Computed values

aqueous Al-O scission with the HF/H3O⁺ pair as the etchant (AlCl2(H2O)-OAl(OH)2(H2O) cluster for Al2O3), microsolvated by 3 additional H2O, c(preassociated etchant) = 1 mol/L, entering ligand first adds to the metal center | r2SCAN-D4/SMD//B3LYP-D4 (remark: this method missed its lab check; includes the metal's uptake of water; the metal may hold too few waters; forms with a further bridge, which can be much lower, were left out) | Gibbs energy change ΔG for forming the prereaction complex from the separated reactants at 25 °C: -77.8 kJ mol⁻¹ | activation free energy ΔG‡ from the isolated reactants to TS1 at 25 °C (H transfer with formation of the Al-F bond): -47.6 kJ mol⁻¹ | Gibbs free energy of the intermediate (bond intact, new non-water ligand on the metal) relative to the separated reactants at 25 °C: -103.0 kJ mol⁻¹ | ΔG‡(TS2) with respect to the separated reactants for Al–O bond scission at 25 °C: -61.0 kJ mol⁻¹ | Gibbs free energy of the product complex relative to the separated reactants at 25 °C: -71.6 kJ mol⁻¹
sandwich of m-phase HfO2(010) between molybdenum (110) slabs (oxygen content raised by 5.6 atoms per nm²), O atom (bonded to 3 Hf at 2.09 to 2.16 Å and 1 Ti at 2.32 Å; bonded to the added Ti; 4.3 Å into the monoclinic HfO2(010) from the electrode's outer plane) at Ti on Hf's site (3.2 Å into the monoclinic HfO2(010) from the electrode's outer plane) in a stack | r2SCAN ΔSCF (remark: atoms' shifts narrowly missed their lab check; one small model of the interface; the oxide's binding energies are probably too high) | Fermi-level-referenced O 1s binding energy (calibrated with one measured line): 530.87 eV
MoSi2(110) surface step MoO2I(a) → MoOI(a) + O(a) (tetragonal phase, Mo/Si-terminated) | optB88-vdW//rev-vdW-DF2 (remark: the same calculation in rev-vdW-DF2 missed its lab check) | activation barrier relative to the adsorbed reactant: 0.45 eV
fluorinated (0001)-oriented alpha-phase Al2O3, fluorine areal density 15.3×10¹⁴ cm⁻², ligand transfer F* + B(CH3)3 → CH3* + BF(CH3)2, which hands CH3 to a top Al atom (originally bonded to 3 O and 3 F), 1.37 nm² slab cell | ωB97M-V//r2SCAN+rVV10 (remark: not checked against measurements; a surface atom is also pulled from its site) | energy of reaction from the isolated reactants to the adsorbed products, without desorption: 1.91 eV
silicon (Si), S at a substitutional site complexed with Zn at a substitutional site, charge +1, spin 1/2, about Cs symmetry, nucleus: Si with 4 Si at 2.35 to 2.37 Å, 2.36 Å from the atom with the most spin, mean of 2 alike | r2SCAN on HSE06 geometries (remark: probably depends on the cell's size; the isotropic part lacks core polarization) | ²⁹Si isotropic hyperfine coupling constant: -9.02 MHz | anisotropic ²⁹Si hyperfine constant b (A∥ = a + 2b): -4.57 MHz
ordered Mg0.125Zn0.875Se (F-43m), Er-for-Mg substitution, atomically ordered alloy | DD-RSH-CAM + a hydrogenic model with r2SCAN's band mass (remark: this method missed its lab check; 4f levels left out) | (+1/0) thermodynamic transition level above the valence band edge: 3.18 eV | (+1/0) thermodynamic transition level below the conduction band edge: 0.02 eV
monoclinic zirconium dioxide (P2_1/c), Sr-for-Zr substitution, charge -1, spin 1/2, about C1 symmetry, nucleus: Zr with 7 O at 2.03 to 2.44 Å, 2.04 Å from the atom with the most spin | HSE06 (remark: this charge is never the stable one; the isotropic part is numerically unsure by about 3 MHz; the isotropic part lacks core polarization) | a_iso(⁹¹Zr): 15.0 MHz
a shorted capacitor of wurtzite Al0.67Sc0.33N (0001) between Mo(110) electrodes, 8 cation planes thick, ordered alloy with zigzag chains of the rarer cation, bcc Mo strained to fit the film, single domain, with Ga in place of all the outermost cations at its top interface, polarized toward the top interface | RPBE on r2SCAN+rVV10 geometries (remark: not checked against measurements) | electric field across the film thickness (negative when opposing the polarisation): 5.7 MV/cm
gold (Au) (Fm-3m), substrate-free layer, 0.71 nm thick, parallel to the (111) plane, 3 atomic planes, ordered array of 6.8 O adatoms per nm² on the upper surface, at 300 K, current flow in the [1-21] direction | RPBE on rescaled r2SCAN geometries (remark: not checked against measurements; partly reconstructed from the ideal cut) | G_ball/W (ΔEF = -0.2 eV): 4.71 G₀/nm | G_ball/W (ΔEF = -0.1 eV): 4.83 G₀/nm | G_ball/W (ΔEF = +0.1 eV): 4.89 G₀/nm | G_ball/W (ΔEF = +0.2 eV): 4.91 G₀/nm
wurtzite cadmium sulphide (P6_3mc), Pd-for-Cd substitution | DD-RSH-CAM | shortest Pd–S separation, defect charge +1: 2.38 Å | displacement of Pd from the lattice site in charge state +1: 0.02 Å | shortest Pd–S separation, defect charge 0: 2.44 Å | displacement of Pd from the lattice site in charge state 0: 0.17 Å | shortest Pd–S separation, defect charge -1: 2.40 Å | displacement of Pd from the lattice site in charge state -1: 0.51 Å
Cu substituting for Co at the coincidence interface of Si-terminated CoSi2(111) with N-terminated wurtzite AlN(000-1), areal solute density 1/1.10 nm⁻², commensurate 9:13 surface cells, θ = 13.9°, ε(AlN) = 0.7%, 0.7% | RPBE (remark: the same calculation in r2SCAN missed its lab check; an idealized interface, with no sites tried inside the AlN; the conductor would break within itself first) | Rice-Wang change in work of separation per solute atom, solute on the CoSi2 fracture surface (negative if embrittling): 0.18 eV
gas-phase abstraction Mo(PhMe)2 + OH → Mo(cyclo[C(CH2)CHCHCHCHCH])(PhMe) + H2O | PBE0-D3(BJ)//ωB97X-D3(BJ) (remark: the same calculation in ωB97M-V missed its lab check on activation energies) | doublet TS enthalpy relative to isolated reactants (T = 298 K): -102.5 kJ mol⁻¹
bixbyite scandia, Si-for-O substitution | DD-RSH-CAM (remark: a charge may not be stable; the host's gap may be too wide) | (0/-1) thermodynamic transition level above the valence band edge: 5.85 eV | (0/-1) thermodynamic transition level below the conduction band edge: 1.43 eV | (-1/-2) thermodynamic transition level above the valence band edge: 5.87 eV | (-1/-2) thermodynamic transition level below the conduction band edge: 1.41 eV
baddeleyite-type hafnia, S-for-O substitution complexed with a W-for-Hf substitution, global-minimum configuration found for each charge state | r2SCAN (remark: its two charges lie on unlike sites or axes; not checked against measurements) | (+1/0) thermodynamic transition level above the valence band edge: 2.54 eV | rate of change with pressure of ET − EV for the (+1/0) level: -55 meV/GPa | pressure coefficient of the depth of the (+1/0) charge transition level below the conduction band edge: 60 meV/GPa
gas-phase ion-pair formation e⁻ + AsCl2(hmds) → AsCl(hmds)⁺ + Cl⁻ + e⁻, hmds: bis(trimethylsilyl)amido | ωB97M-V//ωB97X-D3(BJ) (remark: not checked against measurements) | thermochemical threshold at 0 K: 6.36 eV
α-cristobalite SiO2(101) (4.9 F/nm²) with 0.6 HF/nm² added, recoil ejection of SiF(OH) from the surface, whole SiF(OH) group kicked along the outward surface normal, 2 Si–O bonds to the surface, group's Si atom 1.47 Å below the topmost atom, 1.63 nm² cell, 0 K | r2SCAN+rVV10 on r2SCAN geometries (remark: not checked against measurements) | single-point removal energy of neutral SiF(OH) with no geometry optimization: 10.96 eV
rhombohedral LaAlO3 (R-3c), Si on Al's site next to a vacancy of Al, charge -2, C1 symmetry, local vibrational mode: the only one | RPBE at r2SCAN's lattice (remark: its lab check passed, but had no case like this; may lie within the host's longitudinal optical band) | harmonic vibrational frequency: 781 1/cm
HCOOH(a) → HCOO(a) + H(a) on Ir(211) precovered with 1.6 hexafluoroacetylacetonato ligands/nm², 1.82 nm² cell, hfac: hexafluoroacetylacetonate | harmonic transition-state theory on RPBE//rev-vdW-DF2 | log10(kf/s⁻¹) at 200 °C: 10.7 | log10(kf/s⁻¹) at 300 °C: 11.1 | log10(kf/s⁻¹) at 400 °C: 11.3 | log10 of the site-normalized backward rate constant in s⁻¹ at unit coverages, 300 °C: 4.1
gas-phase ion-pair formation e⁻ + PtCl2(cod) → PtCl(cod)⁺ + Cl⁻ + e⁻, cod: 1,5-cyclooctadiene | ωB97M-V//ωB97X-D3(BJ) (remark: not checked against measurements) | thermochemical threshold at 0 K: 6.80 eV
bare tetragonal SrTiO3(001), TiO2-ended, ordered monolayer of the sulfonic acid C6H6O3S (R-SO3H → RSO3* + H*, R = phenyl, H* on a surface anion) | optB88-vdW on rev-vdW-DF2 geometries (remark: not checked against measurements; a small difference, which magnifies errors) | ΔE per added molecule (2.20 → 3.30 molecules/nm², ΔE < 0 favorable): -3.2 eV | ΔE per added molecule (3.30 → 4.95 molecules/nm², ΔE < 0 favorable): -1.0 eV
(In, F) co-doped anatase TiO2 (1 In_Ti + 1 F_O in 16 f.u.), Pmm2 symmetry, lowest in energy of the configurations tested, relaxed at zero stress, axes as in ideal anatase (a ≤ b) | LDA (remark: not checked against measurements) | lattice constant a: 3.753 Å | cell length b: 3.753 Å | unit cell parameter c: 9.633 Å | V per formula unit: 33.91 Å^3
a-InZnO (In:Zn = 1:2), O atom (bonded to 1 In and 3 Zn at 1.95 to 2.09 Å), melt-quench model no. 4, without defects | LAK on r2SCAN geometries (remark: such values missed their lab check; a learned potential made the glass) | ¹⁷O quadrupole coupling constant (C_Q): 0.95 MHz
interstitial O in amorphous InGaZnO4 (cooled at 3 K/ps), at a site where it rests at charge 0 as a peroxide ion, with O bonded to In at 2.19 Å, In at 2.22 Å, Zn at 2.26 Å, and O bonded to Ga at 2.10 Å, Zn at 2.11 Å, Fermi level at the conduction band minimum, against ½O2 | HSE06 (remark: a learned potential made the glass; not checked against measurements, and a related check on crystals missed; a single hole may be bound too weakly; one site in one model) | E_f (q = -1): -0.01 eV
Si dangling bond with C, C, N back bonds plus an extra F, near the interface of nitrided SiO2 and 4H-SiC(11-20), 0.7 Å on the 4H-SiC side of interface 1 | HISS (remark: one site in one model; the site was built around H, so may be tight; a lower structure may be missing; not checked against measurements) | defect passivation energy (products minus reactants) for a molecular F2 reservoir, with EF midway between the VBM and CBM of 4H-SiC: -6.07 eV | passivation ΔE (exothermic negative) for reaction with HF giving off 1/2 H2, Fermi level at gap center of 4H-SiC: -3.03 eV